DFT results

r2SCAN + Landauer transport gives hcp Re (10-15)[1-210] symmetric tilt boundary (remark: this method missed its lab check; may depend on the cell's size; may not be converged) a RA product of 1.13 fΩ m², a 1 − T̄ (T̄ = mean electron transmission probability) of 62.2 % and a Landauer G/A of 0.5489 ×10¹⁵ S/m².

r2SCAN + Landauer transport predicts that the Σ33 (441)[1-10] symmetric tilt grain boundary in fcc Cu (remark: this method missed its lab check; a lower structure may exist; may depend on the cell's size) has a RA product of 0.216 fΩ m², a 1 − T̄ (T̄ = mean electron transmission probability) of 20.1 % and a Landauer G/A of 0.9302 ×10¹⁵ S/m².

LAK + Landauer transport gives the all-(111) fcc Rh/rock-salt TiN/fcc Rh junction with 3 atomic planes of N-terminated TiN (stack listed bottom to top, 9:7:9 surface unit cells, maximum strain 1.2%, twist between close-packed rows of successive crystals 19° then 19°, leads aligned) (remark: the same calculation in r2SCAN missed its lab check on sharp joins of pure metals; an idealized interface) a RA product of 3.13 fΩ m², a 1 − T̄ (T̄ = mean electron transmission probability) of 87.5 % and a Landauer G/A of 0.2792 ×10¹⁵ S/m².

PBEsol + Landauer transport gives the Σ9 (110) twist grain boundary in bcc Ta (remark: the same calculation in r2SCAN missed its lab check; may include another fault beside the boundary) a RA product of 0.981 fΩ m², a 1 − T̄ (T̄ = mean electron transmission probability) of 63.3 % and a Landauer G/A of 0.6455 ×10¹⁵ S/m².

LAK + Landauer transport predicts that the Σ31 (7-32)[11-2] symmetric tilt grain boundary in CsCl-type IrAl (remark: the same calculation in r2SCAN missed its lab check on pure metals' clean boundaries) has a RA product of 9.63 fΩ m², a 1 − T̄ (T̄ = mean electron transmission probability) of 73.1 % and a Landauer G/A of 0.07594 ×10¹⁵ S/m².

PBEsol + Landauer transport gives the Σ57 (445)[1-10] symmetric tilt grain boundary in CsCl-type RhAl (remark: the same calculation in r2SCAN missed its lab check on pure metals' clean boundaries; a lower structure may exist) a RA product of 2.79 fΩ m², a 1 − T̄ (T̄ = mean electron transmission probability) of 54.5 % and a Landauer G/A of 0.1954 ×10¹⁵ S/m².

PBEsol + Landauer transport predicts that the fcc Al(111)/hcp Ru(0001) (4 atomic layers)/fcc Al(111) stack (bottom → top, strain ε<sub>max</sub> = 3%, 0° between close-packed rows, aligned leads) (remark: the same calculation in r2SCAN missed its lab check on sharp joins of pure metals; an idealized interface) has a RA product of 1.41 fΩ m², a 1 − T̄ (T̄ = mean electron transmission probability) of 68.1 % and a Landauer G/A of 0.4812 ×10¹⁵ S/m².

LAK + Landauer transport predicts that Al substituting for Cu at the asymmetric 37° grain boundary (-4 -3 5)/(-1 0 1) in θ-CuAl2 (minimum-energy configuration among those tested, 1.73 antisite atoms/nm²) (remark: the same calculation in r2SCAN missed its lab check on pure metals' clean boundaries) has a RA product of 0.612 fΩ m², a mean electron reflection probability for incidence from the (-4 -3 5) grain of 36.9 %, a mean electron reflection probability for incidence from the (-1 0 1) grain of 37.2 % and a Landauer G/A of 0.6050 ×10¹⁵ S/m².

PBEsol + Landauer transport predicts that the Σ9 (552)/(-1-12)[1-10] asymmetric tilt grain boundary in fcc Al (remark: the same calculation in r2SCAN missed its lab check) has a RA product of 0.364 fΩ m², a mean electron reflection probability for incidence from the (552) grain of 34.2 %, a mean electron reflection probability for incidence from the (-1-12) grain of 35.8 % and a Landauer G/A of 0.9607 ×10¹⁵ S/m².

r2SCAN + Landauer transport gives the fcc Cu(111) / W-terminated W5Si3-type W5Si3(110) junction (layers bottom-up, 12:2 surface cells, max. strain 1.8%, close-packed directions parallel) (remark: this method missed its lab check on sharp joins of pure metals; an idealized interface; may not be converged; a lower structure may exist) a RA product of 2.59 fΩ m², a mean electron reflectivity seen from the lower Cu of 77.7 %, a mean reflection probability, electrons incident from upper W<sub>5</sub>Si<sub>3</sub> of 51.0 % and a Landauer G/A of 0.2484 ×10¹⁵ S/m².

PBEsol + Landauer transport predicts that the Σ3 (22-1)//(001) asymmetric tilt boundary about [1-10] in body-centered cubic niobium (remark: the same calculation in r2SCAN missed its lab check) has a RA product of 0.504 fΩ m², a mean electron reflection probability for incidence from the (22-1) grain of 48.5 %, a mean electron reflection probability for incidence from the (001) grain of 49.8 % and a Landauer G/A of 0.9754 ×10¹⁵ S/m².

r2SCAN + Landauer transport predicts that the Σ77 (8-23)[11-2] symmetric tilt grain boundary in CsCl-type NiAl (remark: this method missed its lab check on pure metals' clean boundaries) has a RA product of 0.549 fΩ m², a 1 − T̄ (T̄ = mean electron transmission probability) of 35.8 % and a Landauer G/A of 0.6518 ×10¹⁵ S/m².

PBEsol with spin–orbit coupling + Landauer transport gives the Σ3 (22-1)//(001) asymmetric tilt boundary about [1-10] in body-centered cubic tungsten (remark: the same calculation in r2SCAN missed its lab check) a RA product of 1.78 fΩ m², a mean electron reflection probability for incidence from the (22-1) grain of 57.7 %, a mean electron reflection probability for incidence from the (001) grain of 59.5 % and a Landauer G/A of 0.3301 ×10¹⁵ S/m².

PBEsol + Landauer transport predicts that Ni substituting for Si at the asymmetric 104° grain boundary (2 -3 5)/(-1 0 -1) in MnP-type NiSi (minimum-energy configuration among those tested, 1.58 antisite atoms/nm²) (remark: the same calculation in r2SCAN missed its lab check on pure metals' clean boundaries; may depend on the cell's size; may not be converged) has a RA product of 1.87 fΩ m², a mean electron reflection probability for incidence from the (2 -3 5) grain of 51.2 %, a mean electron reflection probability for incidence from the (-1 0 -1) grain of 55.0 % and a Landauer G/A of 0.2847 ×10¹⁵ S/m².

r2SCAN + Landauer transport gives the fcc Cu(111)/hcp Ru(0001) (2 atomic layers)/fcc Cu(111) stack (listed from the bottom up, coherent, strained by up to 6.5%, close-packed rows parallel, the two leads aligned) (remark: this method missed its lab check on sharp joins of pure metals; an idealized interface; a layer is distorted or partly rebuilt) a RA product of 0.854 fΩ m², a 1 − T̄ (T̄ = mean electron transmission probability) of 48.8 % and a Landauer G/A of 0.5720 ×10¹⁵ S/m².

PBEsol + Landauer transport gives the C11b MoSi2(110) / about 5 Å of melt-quenched TaN / C11b MoSi2(110) junction (minimum-energy sample out of 3 small ones, bottom layer first, close-packed directions ∥) (remark: the same calculation in r2SCAN missed its lab check on sharp joins of pure metals; a learned potential made the glass; sensitive to the cell, as the crystal has few channels) a RA product of 22.1 fΩ m², a 1 − T̄ (T̄ = mean electron transmission probability) of 73.0 % and a Landauer G/A of 0.03301 ×10¹⁵ S/m².

LAK + Landauer transport gives the Σ11 (332)[1-10] symmetric tilt grain boundary in bcc Mo (remark: the same calculation in r2SCAN missed its lab check) a RA product of 0.959 fΩ m², a 1 − T̄ (T̄ = mean electron transmission probability) of 52.6 % and a Landauer G/A of 0.5484 ×10¹⁵ S/m².

PBEsol + Landauer transport predicts that the (115) symmetric tilt boundary with tilt axis [1-10] in C11b WSi<sub>2</sub> (remark: the same calculation in r2SCAN missed its lab check on pure metals' clean boundaries; sensitive to the cell, as the crystal has few channels) has a RA product of 7.15 fΩ m², a 1 − T̄ (T̄ = mean electron transmission probability) of 54.5 % and a Landauer G/A of 0.07619 ×10¹⁵ S/m².

r2SCAN + Landauer transport predicts that the asymmetric 101° grain boundary (-1 -2 0)/(0 2 1) in C49 ZrSi2 (remark: this method missed its lab check on pure metals' clean boundaries; a form of nearly equal energy has another resistance; may not be converged) has a RA product of 5.81 fΩ m², a mean electron reflection probability for incidence from the (-1 -2 0) grain of 62.8 %, a mean electron reflection probability for incidence from the (0 2 1) grain of 68.1 % and a Landauer G/A of 0.1127 ×10¹⁵ S/m².

r2SCAN + Landauer transport gives a melt-quenched W<sub>2</sub>B interlayer about 10 Å thick between bcc W(110) electrodes (minimum-energy sample out of 3 small ones, bottom layer first, close-packed directions ∥) (remark: this method missed its lab check on sharp joins of pure metals; a learned potential made the glass; the film has reacted with the leads) a RA product of 3.05 fΩ m², a 1 − T̄ (T̄ = mean electron transmission probability) of 71.0 % and a Landauer G/A of 0.2325 ×10¹⁵ S/m².

PBEsol with spin–orbit coupling + Landauer transport predicts that the Σ13 (320)[001] symmetric tilt grain boundary in rock-salt TaC (remark: the same calculation in r2SCAN missed its lab check on pure metals' clean boundaries) has a RA product of 1.37 fΩ m², a 1 − T̄ (T̄ = mean electron transmission probability) of 59.3 % and a Landauer G/A of 0.4317 ×10¹⁵ S/m².

PBEsol + Landauer transport predicts that the intrinsic stacking fault on (1 1 1) with displacement vector 1/6[1 1 -2] in fcc Rh (remark: the same calculation in r2SCAN missed its lab check) has a RA product of 0.103 fΩ m², a 1 − T̄ (T̄ = mean electron transmission probability) of 18.5 % and a Landauer G/A of 1.789 ×10¹⁵ S/m².

r2SCAN + Landauer transport predicts that the Σ13 (431)[-111] symmetric tilt grain boundary in L12 Al3Sc (remark: this method missed its lab check on pure metals' clean boundaries) has a RA product of 1.79 fΩ m², a 1 − T̄ (T̄ = mean electron transmission probability) of 50.4 % and a Landauer G/A of 0.2819 ×10¹⁵ S/m².

r2SCAN + Landauer transport gives the N-terminated rock-salt TiN(111) / C11b MoSi2(110) junction (stack order bottom → top, 7:3 coincidence-lattice match, strained by at most 0.6%, twist angle 19° between consecutive crystals' close-packed rows) (remark: this method missed its lab check on sharp joins of pure metals; an idealized interface; sensitive to the cell, as the crystal has few channels) a RA product of 11.9 fΩ m², an average electron reflection probability R from the lower TiN side of 95.4 %, a mean reflection probability, electrons incident from upper MoSi<sub>2</sub> of 47.2 % and a Landauer G/A of 0.05990 ×10¹⁵ S/m².

r2SCAN + Landauer transport gives the Cu/TiN/Cu sandwich with fcc (111) metal and a 6-plane B1 TiN(001) interlayer (stack listed bottom to top, 5:3:5 surface unit cells, maximum strain 2.3%, twist between close-packed rows of successive crystals 14° then 14°, leads aligned) (remark: this method missed its lab check on sharp joins of pure metals; an idealized interface) a RA product of 2.37 fΩ m², a 1 − T̄ (T̄ = mean electron transmission probability) of 72.6 % and a Landauer G/A of 0.3061 ×10¹⁵ S/m².

LAK + Landauer transport predicts that the Σ21 (541)[-111] symmetric tilt grain boundary in fcc Ir (remark: the same calculation in r2SCAN missed its lab check) has a RA product of 0.463 fΩ m², a 1 − T̄ (T̄ = mean electron transmission probability) of 47.9 % and a Landauer G/A of 1.034 ×10¹⁵ S/m².

LAK + Landauer transport predicts that the bcc Mo(110) / about 10 Å of melt-quenched Ta2N / bcc Mo(110) junction (the lowest in energy of 3 small samples, listed from the bottom up, close-packed rows parallel) (remark: the same calculation in r2SCAN missed its lab check on sharp joins of pure metals; a learned potential made the glass; the film has reacted with the leads) has a RA product of 3.51 fΩ m², a 1 − T̄ (T̄ = mean electron transmission probability) of 79.7 % and a Landauer G/A of 0.2268 ×10¹⁵ S/m².

r2SCAN + Landauer transport predicts that the bcc Mo(110) / D022 Al3Hf(112) junction (listed from the bottom up, matched at 12:3 surface cells, strained by up to 0.8%, close-packed rows parallel) (remark: this method missed its lab check on sharp joins of pure metals; an idealized interface) has a RA product of 1.84 fΩ m², a mean electron reflectivity seen from the lower Mo of 73.4 %, a mean reflection probability, electrons incident from upper Al<sub>3</sub>Hf of 37.9 % and a Landauer G/A of 0.3028 ×10¹⁵ S/m².

r2SCAN + Landauer transport predicts that the asymmetric 43° boundary between (-6 4 2 11)- and (3 -2 -1 -1)-terminated grains of hcp Ru (remark: this method missed its lab check) has a RA product of 0.814 fΩ m², a mean electron reflection probability for incidence from the (-6 4 2 11) grain of 59.8 %, a mean electron reflection probability for incidence from the (3 -2 -1 -1) grain of 54.0 % and a Landauer G/A of 0.6991 ×10¹⁵ S/m².

PBEsol + Landauer transport predicts that the fcc Cu(001) / Al-terminated CsCl-type RuAl(001) junction (listed from the bottom up, matched at 13:10 surface cells, strained by up to 1.7%, each crystal's close-packed rows turned from the last one's by 15°) (remark: the same calculation in r2SCAN missed its lab check on sharp joins of pure metals; an idealized interface) has a RA product of 1.06 fΩ m², a mean electron reflectivity seen from the lower Cu of 52.5 %, a mean reflection probability, electrons incident from upper RuAl of 58.0 % and a Landauer G/A of 0.5214 ×10¹⁵ S/m².

LAK + Landauer transport gives the Sc-rich antiphase boundary on (2 1 0) with displacement vector 1/2[1 -1 1] in CsCl-type ScAl (remark: the same calculation in r2SCAN missed its lab check on pure metals' clean boundaries; without spin, though a magnetic state lies lower) a RA product of 2.95 fΩ m², a 1 − T̄ (T̄ = mean electron transmission probability) of 52.5 % and a Landauer G/A of 0.1781 ×10¹⁵ S/m².

PBEsol + Landauer transport gives the junction of face-centered cubic copper (111) with RuSi(110) in the CsCl structure (stack order bottom → top, 20:9 coincidence-lattice match, strained by at most 1.1%, twist angle 14° between consecutive crystals' close-packed rows) (remark: the same calculation in r2SCAN missed its lab check on sharp joins of pure metals; an idealized interface) a RA product of 3.29 fΩ m², a mean electron reflectivity seen from the lower Cu of 81.5 %, a mean reflection probability, electrons incident from upper RuSi of 54.2 % and a Landauer G/A of 0.2062 ×10¹⁵ S/m².